Computed values

According to r²SCAN ΔSCF on r²SCAN+rVV10 geometries, a surface F atom (bonded to Hf, and to B of the adsorbate; 0.5 Å below the adsorbate-free surface's top heavy atom) beside intact adsorbed BF3 on fluorinated (-111) face of monoclinic-phase HfO₂ carrying 18.3 fluorine atoms per square nanometer (surface concentration Γ = 0.76 nm⁻²) (remark: its lab check passed, but had no case like this; the surface is metastable, as it has a lower form; a bond of the surface opens) has a F 1s binding energy (referenced to the vacuum level of the adsorbate-free surface, calibrated to one measured line) of 693.26 eV.